Computed values

formula & system & functional & remark & result \\
\hline
non-crystalline SiO$_{2}$ carrying 4.1 fluorine atoms per nm² of surface & C atom (bonded to H and 2 N; C-N 1.31 to 1.36 Å) of intact adsorbed 1,2,4-triazole, surface concentration Γ = 0.69 nm⁻² & r2SCAN+rVV10 & one small patch, and a learned potential made the glass; the surface is metastable, as it has a lower form & bond length d(C-H) 1.08 Å; vertical offset Δz from the highest non-H atom of the pre-adsorption surface 1.4 Å \\
hydroxylated monoclinic ZrO2(-111), with 4.5 bridging OH per nm² & C atom (bonded to H, 2 C and Hf; one of 8 alike) of intact adsorbed Hf(MeCp)2Me(OMe), coverage 0.75 per nm² & r2SCAN+rVV10 & - & bond length d(C-H) 1.08 Å; d(C–C) 1.41 Å; bond length d(C-Hf) 2.55 Å; vertical offset Δz from the highest non-H atom of the pre-adsorption surface 2.2 Å \\
(0001)-oriented α-Al$_{2}$O$_{3}$ with its surface hydroxylated to 15.3 bridging OH per nm² & C atom (bonded to H, O and 2 C; one of 3 alike) of intact adsorbed Al(OiPr)3, surface concentration Γ = 0.73 nm⁻² & r2SCAN+rVV10 & - & bond length d(C-H) 1.10 Å; bond length d(C-O) 1.42 Å; d(C–C) 1.52 Å; vertical offset Δz from the highest non-H atom of the pre-adsorption surface 3.5 Å \\
pristine TiN (100) facet & C atom (in C5H5; bonded to H and 2 C; C-C 1.41 Å) of reacted NiCp2 (split into C5H5Ni (on N) and C5H5 (on Ti)), surface concentration Γ = 0.86 nm⁻² & r2SCAN+rVV10 & other products may be lower & bond length d(C-H) 1.08 Å; vertical offset Δz from the highest non-H atom of the pre-adsorption surface 2.5 Å \\
hydroxylated monoclinic HfO$_{2}$ ($\bar{1}$11) facet with 2.3 terminal OH and 2.3 μ-OH groups per nm² & C atom (bonded to 2 H and O, and to O of the surface) of intact adsorbed HCHO, surface concentration Γ = 0.76 nm⁻² & r2SCAN+rVV10 & a bond of the surface opens & bond length d(C-H) 1.10 Å; bond length d(C-O) 1.36 Å; C(adsorbate)-O(surface) bond distance 1.45 Å; vertical offset Δz from the highest non-H atom of the pre-adsorption surface 0.4 Å \\
bare Ta(110) & C atom (in C2H6N; bonded to 3 H and N; one of 2 alike) of the adsorbed product of the step Ti(NMe2)4 → Ti(NMe2)3* + NMe2*, coverage 0.81 per nm² & r2SCAN+rVV10 & the product may have lower forms & bond length d(C-H) 1.10 Å; bond length d(C-N) 1.48 Å; vertical offset Δz from the highest non-H atom of the pre-adsorption surface 2.8 Å \\
bare Si0.5Ge0.5(100), with buckled dimers (p(2×2)) & C atom (bonded to 3 H and N; one of 2 alike) of intact adsorbed SiMe3(NMe2), coverage 0.82 per nm² & r2SCAN+rVV10 & one random arrangement of the alloy & bond length d(C-H) 1.09 Å; bond length d(C-N) 1.50 Å; vertical offset Δz from the highest non-H atom of the pre-adsorption surface 2.2 Å \\
pristine Cu$_{2}$O (111) facet & C atom (bonded to H and 2 C; one of 3 alike) of intact adsorbed pyridine, surface concentration Γ = 0.81 nm⁻² & r2SCAN+rVV10 & another termination may be more stable; the surface is metastable, as it has a lower form; includes a rearrangement of the slab & bond length d(C-H) 1.08 Å; shortest C–C bond 1.38 Å; longest C-C bond distance 1.39 Å; vertical offset Δz from the highest non-H atom of the pre-adsorption surface 3.3 Å \\